Calculated properties

## C17H15BrN2O2 (space group P-1)
r2SCAN+rVV10 shifted to the HSE06 gap results
refractive index at 589 nm in a direction 49° from the b axis: 1.70
refractive index n at 34° from [100] (λ = 589 nm): 1.86
principal index of refraction at λ = 589 nm with vibration direction 14° from c: 1.92

## Na<sub>3</sub>LiMo<sub>2</sub>O<sub>6</sub> (space group P-1, no. 2)
r2SCAN+U shifted to the HSE06 gap results
principal index of refraction at λ = 589 nm with vibration direction 43° from c: 1.97
principal index of refraction at λ = 589 nm with vibration direction 53° from c: 2.22
refractive index n at 30° from [100] (λ = 589 nm): 2.37

## ScGa<sub>2</sub>Cl<sub>5</sub> (space group C2/c, no. 15)
r2SCAN+rVV10 shifted to the HSE06 gap results
refractive index at 589 nm approximately along c*: 2.13
refractive index n at 6° from [100] (λ = 589 nm): 2.21
refractive index along the b axis at 589 nm: 2.24

## MnGaIO6 (space group P-31c)
r2SCAN shifted to the HSE06 gap results
ordinary-ray index of refraction at a wavelength of 589 nm: 2.02
n<sub>c</sub>(589 nm): 1.98

## Li<sub>2</sub>CaZrCl<sub>8</sub> (space group P-1, no. 2)
r2SCAN+rVV10 shifted to the HSE06 gap results
refractive index at 589 nm in a direction 47° from the b axis: 1.76
principal index of refraction at λ = 589 nm with vibration direction 26° from c: 1.80
refractive index n at 35° from [100] (λ = 589 nm): 1.83

## Li<sub>2</sub>AgP<sub>4</sub>O<sub>12</sub> (space group P-1, no. 2)
r2SCAN shifted to the HSE06 gap results
refractive index n at 49° from [100] (λ = 589 nm): 1.58
principal index of refraction at λ = 589 nm with vibration direction 47° from c: 1.73
refractive index at 589 nm in a direction 38° from the b axis: 1.90

## NaH<sub>2</sub>As<sub>3</sub>O<sub>9</sub> (space group P-1, no. 2)
r2SCAN shifted to the HSE06 gap results
principal index of refraction at λ = 589 nm with vibration direction 14° from c: 1.70
refractive index at 589 nm in a direction 58° from the b axis: 1.72
refractive index n at 29° from [100] (λ = 589 nm): 1.73

## Li<sub>4</sub>CoAlO<sub>6</sub> (space group C2, no. 5)
r2SCAN+U shifted to the HSE06 gap results
n(589 nm, E ⊥ ab): 2.78
refractive index along the b axis at 589 nm: 3.20
RI at 589 nm (along a): 3.23